DFT results

r2SCAN with HSE06 band edges run on Ba5SrO6 (C2/m), K on Ba's site, site 4g at 0 0.34 0 (remark: further charges may be stable) finished: no-phonon line energy for electron trapping by the defect in charge state 0 = 2.99 eV, Franck–Condon relaxation energy on electron trapping by the 0 charge state = 0.66 eV, ⟨ħω⟩ (e⁻ capture, initial q = 0) = 34 meV, lower bound on the Huang–Rhys factor S for electron capture in charge state 0 = 19.2, classical NMP barrier (e⁻ capture, initial charge state 0) = 2.04 eV, PL peak position for radiative electron capture by the 0 charge state = 2.32 eV
r2SCAN with HSE06 band edges run on LiC2O2 (#12), N_O, Wyckoff position 4h (0, 0.26, 0.5) finished: zero-phonon transition energy for hole capture by the q = -1 defect = 2.65 eV, structural relaxation energy after a defect of charge -1 captures a hole = 0.69 eV, average phonon energy for hole capture in charge state -1 = 108 meV, lower bound on the Huang–Rhys factor S for hole capture in charge state -1 = 6.3, ΔE_b (classical, nonradiative hole capture, q = -1) = 1.40 eV, peak photon energy emitted if hole capture by the -1 charge state is radiative = 1.96 eV
r2SCAN+rVV10 with HSE06 band edges run on ordered Cd0.25Zn0.75Te (#215), Te_i finished: no-phonon line energy for electron trapping by the defect in charge state +1 = 1.63 eV, Franck–Condon relaxation energy on electron trapping by the +1 charge state = 0.65 eV, PL peak position for radiative electron capture by the +1 charge state = 0.98 eV, emission bandwidth at 300 K for electron capture by a center of charge +1 = 0.43 eV
r2SCAN+rVV10 with HSE06 band edges run on InAsS4 (I-4), S vacancy finished: zero-phonon transition energy for hole capture by the q = -1 defect = 2.13 eV, structural relaxation energy after a defect of charge -1 captures a hole = 0.57 eV, average phonon energy for hole capture in charge state -1 = 22 meV, lower bound on the Huang–Rhys factor S for hole capture in charge state -1 = 25.3, ΔE_b (classical, nonradiative hole capture, q = -1) = 1.07 eV, peak photon energy emitted if hole capture by the -1 charge state is radiative = 1.56 eV